Simulation summary

1. Ce(TeO₃)₂ [P2₁/c]: DFT-r2SCAN nearest neighbours (Te–O) 1.87 Å, nearest neighbours (Ce–O) 2.23 Å
2. Na₃Sc₂TiS₆ [C2/m]: DFT-r2SCAN nearest neighbours (Ti–S) 2.50 Å, nearest neighbours (Sc–S) 2.58 Å, nearest neighbours (Na–S) 2.82 Å
3. ScNiAs2 [P4/nmm]: DFT-r2SCAN nearest neighbours (Ni–As) 2.35 Å, nearest neighbours (As–As) 2.70 Å, nearest neighbours (Sc–As) 2.86 Å
4. Na₂CaNpBr₈ [P2/m]: r2SCAN+rVV10 nearest neighbours (Np–Br) 2.75 Å, nearest neighbours (Ca–Br) 2.77 Å, nearest neighbours (Na–Br) 2.81 Å
5. Ca₂NpS₄ [Pbam]: DFT-r2SCAN nearest neighbours (Np–S) 2.66 Å, nearest neighbours (Ca–S) 2.85 Å
6. Rb₂SiBr₆ [Fm3̄m]: r2SCAN+rVV10 nearest neighbours (Si–Br) 2.41 Å, nearest neighbours (Rb–Br) 3.64 Å
7. FeGe₂O₄ [P4₁22]: r2SCAN+U nearest neighbours (Ge–O) 1.83 Å, nearest neighbours (Fe–O) 2.04 Å
8. CdGaICl₄ [C2/m]: r2SCAN+rVV10 nearest neighbours (Ga–Cl) 2.13 Å, nearest neighbours (Cd–Cl) 2.61 Å, nearest neighbours (Cd–I) 2.82 Å
9. La₄SnAsS₂ [P2/m]: r2SCAN+rVV10 nearest neighbours (La–S) 3.00 Å, nearest neighbours (La–As) 3.07 Å, nearest neighbours (La–Sn) 3.13 Å
10. RbHgMnBr₅ [C2/c]: r2SCAN+U+rVV10 nearest neighbours (Mn–Br) 2.50 Å, nearest neighbours (Hg–Br) 2.63 Å, nearest neighbours (Rb–Br) 3.36 Å
11. Cs3KAu4 [Pmmm]: DFT-r2SCAN nearest neighbours (K–Au) 3.46 Å, nearest neighbours (Cs–Au) 3.60 Å
12. BaAgMnCl6 [P-31c]: r2SCAN+U+rVV10 nearest neighbours (Mn–Cl) 2.46 Å, nearest neighbours (Ag–Cl) 2.67 Å, nearest neighbours (Ba–Cl) 3.06 Å